PBEsol predicts that MgTbNi (No. 63) has a density of states within about 0.2 eV of the Fermi energy of 2.840 states/eV per atom, a spin polarization ratio near the Fermi energy of -75.94 % and a largest atomic spin magnetic moment of 5.909 μB.